## aqueous [GeF2(H2O)], trigonal pyramidal, singlet
ωB97M-V/SMD//B3LYP-D4 with no outer waters results
Ge IAO atomic charge: 1.04 e
mean IAO partial charge on the F ligands: -0.63 e
IAO-derived charge of the aquo ligand: 0.22 e
most positive IAO partial charge among the hydrogen atoms: 0.444 e